First-principles data

reduced-density amorphous InGaZnO4 (ρ = 5.24 g cm⁻³), O atom (bonded to 1 In, 2 Ga and 1 Zn; to 2 Ga and 1 Zn without the defect; 2.99 Å from the defect) at an O vacancy (charge 0; the missing O was bonded to 2 In and 1 Zn; nearest metals In at 1.6 Å, In at 1.7 Å, Zn at 2.2 Å, Ga at 3.2 Å and Zn at 3.3 Å); HSE06 on r2SCAN geometries (remark: such values missed their lab check; a learned potential made the glass); ¹⁷O quadrupole coupling constant (C_Q): 3.30 MHz